DFT results

DFT-r2SCAN predicts that Mg interstitial at the 90° Shockley partial dislocation in silicon (Si) in Fd-3m (Burgers vector 1/6⟨112⟩, line along ⟨110⟩, glide plane (111), core structure: glide set, with the double-period reconstruction, one defect per 15.4 Å of line) (remark: this method missed its lab check) has a binding energy to the dislocation (positive = attractive) for a mid-gap Fermi level, charge state +1 at the core and +2 in the bulk of 0.84 eV, a segregation energy to the dislocation for charge state +2, sign chosen so that positive means attraction of 0.73 eV and a segregation energy to the dislocation for charge state +1, sign chosen so that positive means attraction of 1.03 eV.